Simulation summary

formula & space group & case & functional & result \\
\hline
Co8O16As3 & C2/m, No. 12 & - & r2SCAN+U & magnetic moment per atom 0.00 μB/atom \\
H4OF2 & P21/c, No. 14 & - & r2SCAN+rVV10 & avg. Bader charge (O) -1.26 e; avg. Bader charge (H) 0.71 e; avg. Bader charge (F) -0.78 e \\
In2MnCsBr5 & I4/mcm, No. 140 & - & r2SCAN+U+rVV10 & energy above the convex hull 42 meV/atom; volumetric mass density 4.57 g/cm^3 \\
Nb3Ta2Zr & P4/mmm, No. 123 & - & r²SCAN & bulk modulus B 155 GPa \\
V5Ru6As & Immm & 99Ru Mössbauer spectrum & r²SCAN & average isomer shift relative to Ru metal -0.07 mm/s \\
Sc5Cu4In & P4/mmm & - & r²SCAN & avg. Bader charge (Sc) 1.47 e; avg. Bader charge (Cu) -1.53 e; avg. Bader charge (In) -1.25 e \\
InCu2AgF8 & I-4, No. 82 & - & r2SCAN shifted to the HSE06 gap & long-wavelength index of refraction 1.70; electronic dielectric constant 2.88; optical constant n at 589 nm 1.81; static electronic birefringence 0.102; Δn(589 nm) 0.160; absorption threshold for vertical transitions at α = 1 μm⁻¹ 2.70 eV \\
Chevrel-phase Mo6CeSe8 & - & - & HSE06 & computed bandgap energy 0.00 eV \\
Sc4N2S3 & C2/m, No. 12 & - & r²SCAN & elastic constant C11 174 GPa; elastic constant C12 65.6 GPa; elastic constant C13 56.7 GPa; elastic constant C22 206 GPa; elastic constant C23 54.6 GPa; elastic constant C33 171 GPa \\
rubidium hexafluoroantimonate & R-3, No. 148 & - & GW (G0W0 from r2SCAN) & computed bandgap energy 10.52 eV \\
Ce4RhBr5 & C2/m & - & r2SCAN+U & magnetic moment per atom 0.04 μB/atom \\
CoCeC2 & Cc, No. 9 & - & r²SCAN & avg. Bader charge (Ce) 1.68 e; avg. Bader charge (Co) 0.18 e; avg. Bader charge (C) -0.93 e \\